First-principles data

MoSi2 (I4/mmm), (211) surface, outer planes as cut: Mo/Si/Si/Mo at depths of 0.0/0.5/0.9/1.4 Å, axes: 3.2 × 3.2 × 7.9 Å by r2SCAN+rVV10//rev-vdW-DF2 (remark: not checked against measurements) → specific surface energy (at mid-range chemical potentials) 3.35 J/m²
Al(Me-amd)(CH3)2 adsorbed on Al/Ni-terminated NiAl(110), Me-amd: N,N'-dimethylacetamidinate by r2SCAN+rVV10//rev-vdW-DF2 (remark: the same calculation in rev-vdW-DF2 missed its lab check on binding energies) → G_ads (harmonic), 10 Pa, 200 °C 0.16 eV, G_ads (harmonic), 10 Pa, 300 °C 0.50 eV, G_ads (harmonic), 10 Pa, 400 °C 0.84 eV
HCl adsorbed on bare anatase TiO2(001), coverage 0.78 per nm², intact by HSE06-D3//r2SCAN+rVV10 (remark: not checked against measurements; the real surface's reconstruction is left out; at best metastable, as a reacted form is lower in r2SCAN+rVV10; a bond of the surface opens) → adsorption energy, defined as E(adsorbate/surface) − E(surface) − E(free adsorbate) -0.55 eV
methylated amorphous SiO₂ with 2.8 × 10¹⁴ Si-CH₃/cm² and 1.4 × 10¹⁴ OH/cm² (SiOCH model), reaction Ru(tmm)(CO)3 → Ru(tmm)(CO)2* + CO (Ru(tmm)(CO)3 = tricarbonyl(trimethylenemethane)ruthenium) at a full inhibitor layer of octylphosphonic acid (bound by OctPO3H2 + OH* → PC8H18O3* + H2O; 0.7 per nm²), lateral cell area: 1.45 nm² by HSE06-D3(BJ)//r2SCAN+rVV10 (remark: not checked against measurements; one patch of a glass that a learned potential made; the slab may have a lower form) → ΔEr for non-interacting reactants going to non-interacting products 1.19 eV
ZrN (Fm-3m), Ru migration by the vacancy mechanism, on Zr's site, paired with a vacancy of Zr by r2SCAN (remark: this method missed its lab check; a lower path may be missing) → activation energy of diffusion at a fixed vacancy concentration 2.53 eV
bare W(110) surface, reaction [S]* + Ta(NMe2)5 → NMe2* + [S]Ta(NMe2)4 (Ta(NMe2)5 = pentakis(dimethylamido)tantalum) at a full inhibitor layer of butanethiol (bound by BuSH → C4H9* + S* + ½ H2; 2.7 per nm²), surface cell area 1.48 nm², p = 10 Pa by transition-state theory on optB88-vdW//r2SCAN+rVV10 (remark: not checked against measurements; with estimated vibrations) → log10(k/s⁻¹) from the adsorbed state at 250 °C -13.0
amorphous Ta2O5 with 4.7 OH per nm², reaction O-[C3H9Si]* + Ru(EtCp)2 → O-Ru(EtCp)* + [C3H9Si]EtCp (Ru(EtCp)2 = bis(ethylcyclopentadienyl)ruthenium) at a full inhibitor layer of (dimethylamino)trimethylsilane (bound by SiMe3(NMe2) + H* → SiC3H9* + C2H7N; 3.9 per nm²), 1.27 nm² cell by r2SCAN+rVV10 (remark: not checked against measurements; crowded by its periodic images; from a constrained structure, not a true saddle; one patch of a glass that a learned potential made; the slab has a lower form) → reaction barrier from the adsorbed state 6.48 eV
an isolated pair of neutral As and Xe atoms, lowest electronic state found, relative to the separate atoms by scalar-relativistic CCSD(T) (remark: not checked against measurements) → potential energy of interaction with the atoms 3.75 Å apart 0.028 eV
α-SnO (P4/nmm), interstitial Fe by r2SCAN+rVV10 (remark: a lower state may be missing) → unpaired electron number in the q = +1 state 3, on-site magnetic moment of Fe in the +1 charge state, integrated over the PAW sphere 2.62 μ_B
cubic In₂O₃, Ca-for-In substitution, charge +1, spin 1, on the In site with 6 O at a mean 2.18 Å, about Ci symmetry, nucleus: In with 6 O at 2.11 to 2.24 Å, 2.23 Å from the atom with the most spin, mean of 2 alike by HSE06 (remark: a lower, rearranged state exists) → CQ(¹¹⁵In) 179 MHz, η 0.40, atomic spin population (Voronoi partitioning) -0.006 electrons, local s-channel spin population (PAW-sphere projection) -0.003 electrons, local p-channel spin population (PAW-sphere projection) -0.005 electrons, d-orbital spin population in the atom's PAW sphere -0.001 electrons
O vacancy in amorphous In–Zn–O with a cation ratio In:Zn of 1:5, 150-atom cell, configuration 5, Fermi energy at the conduction band edge, ½O₂ reference by HISS (remark: a learned potential made the glass; not checked against measurements; the highest saddle's energy is only estimated) → sum of the lowest formation energy and the long-range migration barrier, charge +2 4.71 eV
(001)-(2×1) surface of Si₀.₅Ge₀.₅ strained to silicon (−2.0%), hydrogen-terminated away from the reaction site, reaction SiH2Cl2(g) → SiH2Cl* + Cl* (dissociative adsorption) at the two atoms of one dimer (bare Si and bare Si), 2.36 nm² slab cell by r2SCAN+rVV10 (remark: one random arrangement of the alloy) → Si-Si bond length of the newly formed bond in the product 2.33 Å, new Cl-Si bond length in the product 2.08 Å
dissociative attachment process e + FeH(CO)₄ → H⁻ + Fe(CO)₄ in the gas phase by ωB97M-V//ωB97X-D3(BJ) (remark: not checked against measurements; the double hybrid and the other functionals disagree; a ground state's spin is unsure) → minimum energy thermochemically required for the reaction at 0 K 1.82 eV
a-Ga-Zn-O (cation ratio Ga:Zn = 5:1), O atom (bonded to 1 Ga and 3 Zn; 2.69 Å from the defect) at an O vacancy (charge +2; the missing O was bonded to 3 Ga and 1 Zn; nearest metals Ga at 2.1 Å, Ga at 2.3 Å, Ga at 2.8 Å, Zn at 2.9 Å and Ga at 3.1 Å) by LAK on r2SCAN geometries (remark: such values missed their lab check; a learned potential made the glass; includes a lasting rearrangement of the glass) → ¹⁷O quadrupolar coupling constant C_Q -2.61 MHz
interstitial H in non-crystalline In-Ga oxide of metal ratio In:Ga = 1:1, 180-atom cell, configuration 1, Fermi energy at the conduction band edge, ½H₂ reference by DD-PBE0 (remark: a learned potential made the glass; not checked against measurements) → minimum formation energy among the sites for charge +1 -0.75 eV, most-stable-site formation energy (charge -1, only hydridic H counted at -1) 0.42 eV
Mo(C₂H₅)F₂* dissociation to Mo(C₂H₅)F* + F* at the (110) surface of molybdenum by RPBE//rev-vdW-DF2 (remark: the saddle has no imaginary mode on a rigid slab) → ETS − EIS, with the adsorbed reactant as initial state 0.53 eV